Compound	Space group	Functional	Remark	Result
AlMoO3	R-3, No. 148	the RPA on the spins' coupling (on r2SCAN+U's orbitals)	-	energy of antiparallel relative to parallel spins in the random phase approximation -742 meV per magnetic atom
FeCN3H6S2	C2/m, No. 12	the RPA on the spins' coupling (on r2SCAN+U's orbitals)	-	energy of antiparallel relative to parallel spins in the random phase approximation -571 meV per magnetic atom
vanadium(III) oxyfluoride (VOF)	P1, No. 1	the RPA on the spins' coupling (on r2SCAN+U's orbitals)	-	energy of antiparallel relative to parallel spins in the random phase approximation -49 meV per magnetic atom
Mn2SiTe4	I-4	the RPA on the spins' coupling (on r2SCAN+U's orbitals)	-	energy of antiparallel relative to parallel spins in the random phase approximation -34 meV per magnetic atom; superexchange interaction via one bridging anion in the random-phase approximation -8.5 meV
Cs2NiFeO4	P-1, No. 2	the RPA on the spins' coupling (on r2SCAN+U's orbitals)	-	energy of antiparallel relative to parallel spins in the random phase approximation -359 meV per magnetic atom
Ac2CuFeO6	I4/m, No. 87	the RPA on the spins' coupling (on r2SCAN+U's orbitals)	-	energy of antiparallel relative to parallel spins in the random phase approximation -508 meV per magnetic atom
Mn3AgAsTe2	Imm2, No. 44	the RPA on the spins' coupling (on r2SCAN+U's orbitals)	-	energy of antiparallel relative to parallel spins in the random phase approximation -221 meV per magnetic atom
NiFe2O4	I212121	the RPA on the spins' coupling (on r2SCAN+U's orbitals)	-	energy of antiparallel relative to parallel spins in the random phase approximation -190 meV per magnetic atom
Mn5As2Te2	P-4m2, No. 115	the RPA on the spins' coupling (on r2SCAN+U's orbitals)	-	energy of antiparallel relative to parallel spins in the random phase approximation -344 meV per magnetic atom
KFeO2	Pna21	the RPA on the spins' coupling (on r2SCAN+U's orbitals)	-	energy of antiparallel relative to parallel spins in the random phase approximation -318 meV per magnetic atom; superexchange interaction via one bridging anion in the random-phase approximation -79.6 meV
Al3CrO6	R3, No. 146	the RPA on the spins' coupling (on r2SCAN+U's orbitals)	too small to rank the orders	energy of antiparallel relative to parallel spins in the random phase approximation -2 meV per magnetic atom
cobalt trifluoride (CoF3)	Pnma, No. 62	the RPA on the spins' coupling (on r2SCAN+U's orbitals)	-	energy of antiparallel relative to parallel spins in the random phase approximation -109 meV per magnetic atom; superexchange interaction via one bridging anion in the random-phase approximation -18.2 meV
La2NiMnO6	P21/c	the RPA on the spins' coupling (on r2SCAN+U's orbitals)	-	energy of antiparallel relative to parallel spins in the random phase approximation 23 meV per magnetic atom; superexchange interaction via one bridging anion in the random-phase approximation 11.5 meV
Ga2Mo4O9	P-3	the RPA on the spins' coupling (on r2SCAN+U's orbitals)	-	energy of antiparallel relative to parallel spins in the random phase approximation -491 meV per magnetic atom
Fe2O3	Cmc21	the RPA on the spins' coupling (on r2SCAN+U's orbitals)	-	energy of antiparallel relative to parallel spins in the random phase approximation -348 meV per magnetic atom
VPS3	C2/m	the RPA on the spins' coupling (on r2SCAN+U's orbitals)	-	energy of antiparallel relative to parallel spins in the random phase approximation -182 meV per magnetic atom